Relaxed structures from a DFT study of the aqueous cleavage of the Zn-S bond of Zn(OH)(H2O)2-SH (a cluster model of ZnS) by water; 3 further explicit waters, hydrolysis

They can include metastable forms and fragments. Learned potentials proposed many of the starting structures.

The reactants' complex (14 H, 7 O, 1 S and 1 Zn atoms, singlet), relaxed in B3LYP-D4 in a continuum of water:
23
pbc="F F F"
O 1.037 -0.777 -0.864
Zn -0.018 -1.812 0.404
O -1.986 -1.127 0.211
O 0.133 -0.832 2.236
S 0.072 -4.079 0.636
O 0.117 1.76 1.718
O -0.297 0.95 -2.347
O -1.848 1.504 -0.243
O 2.334 1.285 0.182
H 1.609 -1.356 -1.389
H -2.038 -0.144 0.046
H -2.47 -1.545 -0.518
H 0.125 0.168 2.114
H 0.949 -1.038 2.719
H 0.939 -4.271 -0.379
H -0.62 1.797 1.068
H 0.935 1.737 1.16
H 0.241 0.272 -1.831
H 0.335 1.637 -2.605
H -2.629 2.044 -0.438
H -1.323 1.439 -1.09
H 2.506 1.901 -0.546
H 1.897 0.487 -0.244

The products' complex (14 H, 7 O, 1 S and 1 Zn atoms, singlet), relaxed in B3LYP-D4 in a continuum of water:
23
pbc="F F F"
O 1.07 -0.023 1.67
Zn -0.587 0.423 0.828
O -0.571 0.9 -1.139
O -1.694 2.004 1.453
S -1.13 3.955 -0.839
O 1.66 -0.11 -2.223
O 2.003 -1.731 -0.055
O -0.291 -3.196 -0.008
O -1.758 -1.23 0.94
H 1.636 0.757 1.762
H -0.669 1.895 -1.23
H 0.272 0.619 -1.597
H -1.458 2.359 2.327
H -1.568 2.765 0.785
H -2.368 3.912 -1.373
H 2.398 0.515 -2.288
H 1.903 -0.723 -1.483
H 1.74 -1.065 0.668
H 2.853 -2.112 0.211
H 0.604 -2.768 -0.028
H -0.206 -3.944 0.603
H -1.258 -2.032 0.586
H -2.581 -1.171 0.43

The products' complex (14 H, 7 O, 1 S and 1 Zn atoms, singlet), relaxed in B3LYP-D4 in a continuum of water:
23
pbc="F F F"
O 1.704 -1.292 -0.102
Zn 0.399 0.108 0.411
O 0.321 1.112 -1.514
O -1.07 1.508 1.098
S -2.513 2.424 -1.521
O 0.38 -0.575 2.496
O 1.883 1.624 1.046
O 0.183 -2.908 -1.431
O -1.333 -1.14 -0.075
H 2.424 -0.91 -0.623
H 0.435 0.484 -2.245
H -0.585 1.524 -1.651
H -0.66 2.288 1.504
H -1.607 1.863 0.325
H -3.219 1.283 -1.659
H -0.508 -0.576 2.888
H 0.701 -1.487 2.59
H 2.679 1.223 1.431
H 2.204 2.141 0.289
H 0.88 -2.343 -0.946
H 0.247 -3.794 -1.046
H -0.968 -1.878 -0.632
H -1.977 -0.678 -0.633

A reactant or product on its own (6 H, 3 O, 1 S and 1 Zn atoms, singlet), relaxed in B3LYP-D4 in a continuum of water:
11
pbc="F F F"
O 1.222 1.195 1.432
Zn 0.555 -0.05 0.15
O -1.248 -0.61 1.148
O -0.659 1.051 -1.223
S 1.553 -1.743 -0.993
H 2.184 1.27 1.37
H -1.761 -1.293 0.685
H -1.098 -0.965 2.04
H -1.018 1.875 -0.853
H -0.192 1.317 -2.032
H 0.461 -2.047 -1.723
